First-principles data

Neutral Ga on the Al site (site 2 of 3) in triclinic Al3 As5 Ga3 P1 (P1, triclinic) (24-atom supercell, elemental reference states) was studied in LDA (remark: doubtful: it includes the strain energy of another functional's geometry), where its defect formation energy equals 0.35 eV.

Within r2SCAN, a neutral Cd-on-Mg antisite (site 1 of 3) in Mg3CdZn3O7 (Cm) (28-atom cell, from the pure elements) (remark: doubtful) is found to have a defect formation energy of 3.56 eV.

A neutral Cu vacancy in CoNi2CuAl4 (P4mm) (32-atom cell, from the pure elements) was studied in PET-OMat-S (machine-learned potential), where its defect formation energy equals 0.54 eV.

A neutral missing Ga atom (site 2 of 5) in monoclinic As5 Ga5 In1 Sb1 (Pm, monoclinic) (24-atom supercell, elemental reference states) was studied in PBEsol+D3 (remark: doubtful: it includes the strain energy of another functional's geometry), where its defect formation energy equals 3.16 eV.

A neutral missing In atom (site 2 of 4) in tetragonal In9 Mg2 Sn1 (P4/mmm, tetragonal) (24-atom supercell, elemental reference states) was studied in LDA (remark: doubtful: it includes the strain energy of another functional's geometry), where its defect formation energy equals 0.60 eV.

A neutral O vacancy (next to 1 Ge and 2 Pd) in a sheet of Pd2GeO6 (27-atom cell, from the pure elements) was studied in LAK (remark: doubtful: it includes the strain energy of another functional's geometry), where its defect formation energy equals 2.18 eV.

A neutral missing Nb atom in Dion–Jacobson layered perovskite CsBiNb₂O₇ (44-atom supercell, elemental reference states) was studied in vdW-DF-cx (remark: doubtful: it includes the strain energy of another functional's geometry), where its defect formation energy equals 12.68 eV.

A neutral missing Ba atom in monoclinic Ba2 P2 Sc1 (C2/c, monoclinic) (30-atom supercell, elemental reference states) was studied in PBEsol, where its defect formation energy equals 1.47 eV.

Neutral Se on the Te site (site 7 of 7) in rhombohedral Se1 Te7 V3 W1 (R3m, rhombohedral) (36-atom supercell, elemental reference states) was studied in rVV10, where its defect formation energy equals -0.60 eV.

Within mBEEF, a neutral missing Nb atom in monoclinic Nb2 Ru1 Si2 (C2/m, monoclinic) (30-atom supercell, elemental reference states) (remark: doubtful: it includes the strain energy of another functional's geometry) is found to have a defect formation energy of 3.18 eV.

A neutral Sc vacancy (9-fold site) in Sc2Zr2BiAs (I4mm) (30-atom cell, from the pure elements) was studied in PBEsol, where its defect formation energy equals 2.40 eV.

A neutral missing Cr atom in a sheet of Br4 Cr1 Li1 (36-atom supercell, elemental reference states) was studied in optPBE-vdW (remark: doubtful: it includes the strain energy of another functional's geometry), where its defect formation energy equals 4.38 eV.

A neutral missing P atom (5-fold site) in triclinic Cu3 P2 Y1 (P1̄, triclinic) (24-atom supercell, elemental reference states) was studied in r2SCAN (remark: doubtful: this method may have relaxed the cell to another structure than the given one), where its defect formation energy equals 2.15 eV.

Within PBEsol, a neutral Hf-on-Al antisite (13-fold site) in HfRh2Al5 (I4/mmm) (40-atom cell, from the pure elements) is found to have a defect formation energy of 0.66 eV.

Within r2SCAN, a neutral N-on-P antisite in Ga4N2PAs (Cm) (32-atom cell, from the pure elements) is found to have a defect formation energy of -0.04 eV.

A neutral Zr-on-Ni antisite in ZrNiSi (Pnma) (24-atom cell, from the pure elements) was studied in AM05 (remark: doubtful: it includes the strain energy of another functional's geometry), where its defect formation energy equals 2.30 eV.

Within HSE06, a neutral Eu vacancy in EuCl2 (Pnma) (24-atom cell, Eu-rich) (remark: doubtful: it includes the strain energy of another functional's geometry) is found to have a defect formation energy of 6.26 eV.

Neutral interstitial S in rhombohedral Ga3 In1 S4 (R3m, rhombohedral) (32-atom supercell, elemental reference states) was studied in rVV10, where its defect formation energy equals 1.66 eV.

Within r2SCAN, a neutral Ga vacancy (6-fold site) in Pt6Ga8Si (R-3) (30-atom cell, from the pure elements) (remark: doubtful) is found to have a defect formation energy of 0.66 eV.

Within MACE-MPA-0 (machine-learned potential), neutral Ta on the Si site in orthorhombic Ge1 Si1 Ta2 (Pmm2, orthorhombic) (32-atom supercell, elemental reference states) (remark: doubtful: it relaxed to a cell whose proportions differ from the given one's by over 8%) is found to have a defect formation energy of -0.03 eV.

Neutral interstitial Ga in triclinic Ga2 In3 P4 Sb1 (P1, triclinic) (40-atom supercell, elemental reference states) was studied in LDA (remark: doubtful: it includes the strain energy of another functional's geometry), where its defect formation energy equals 1.86 eV.

A neutral missing Ga atom (site 2 of 2) in rhombohedral Al3 As4 Ga1 (R3m, rhombohedral) (48-atom supercell, elemental reference states) was studied in MACE-MPA-0 (machine-learned potential), where its defect formation energy equals 2.72 eV.

A neutral Pd vacancy in Mg2PdZn5 (I4/mmm) (32-atom cell, from the pure elements) was studied in PBEsol, where its defect formation energy equals 1.77 eV.

Neutral Ag on the Pt site in trigonal Ag3 Pd2 Pt1 (P3̄m1, trigonal) (36-atom supercell, elemental reference states) was studied in optB86b-vdW (remark: doubtful: it includes the strain energy of another functional's geometry), where its defect formation energy equals -0.26 eV.

A neutral Si-on-Ag antisite (site 2 of 4) in CaAg4Al8Si (P4mm) (28-atom cell, from the pure elements) was studied in SevenNet-0 (machine-learned potential), where its defect formation energy equals 0.15 eV.

Within PBEsol, a neutral Fe vacancy (next to 4 B, 10 Fe and 1 Mn) in MnFe6CoB4 (Cmm2) (36-atom cell, from the pure elements) is found to have a defect formation energy of 2.12 eV.

Within LDA, neutral interstitial Hg in orthorhombic Br3 Cl1 Cs2 Hg1 (Immm, orthorhombic) (35-atom supercell, elemental reference states) is found to have a defect formation energy of 0.66 eV.

A neutral interstitial H atom in monoclinic Ir1 Ni4 Pd3 Si8 (Cm, monoclinic) (32-atom supercell, elemental reference states) was studied in PET-OMat-S (machine-learned potential), where its defect formation energy equals 0.78 eV.

A neutral missing Ni atom (site 1 of 5) in tetragonal Ge1 Mo1 Ni14 (P4/mmm, tetragonal) (32-atom supercell, elemental reference states) was studied in PBEsol, where its defect formation energy equals 1.50 eV.

Within r2SCAN+rVV10, neutral Al on the Y site in rhombohedral Al1 N4 Sc2 Y1 (R3̄m, rhombohedral) (32-atom supercell, elemental reference states) is found to have a defect formation energy of 1.93 eV.

A neutral missing Ti atom (site 2 of 5) in tetragonal In3 Pt1 Ti12 (P4/mmm, tetragonal) (32-atom supercell, elemental reference states) was studied in SG4 (remark: doubtful: it includes the strain energy of another functional's geometry), where its defect formation energy equals 1.97 eV.

Within SCAN+rVV10, a neutral interstitial Li atom in trigonal As3 Ga5 In1 P3 (P3m1, trigonal) (36-atom supercell, elemental reference states) (remark: doubtful: it includes the strain energy of another functional's geometry) is found to have a defect formation energy of 0.37 eV.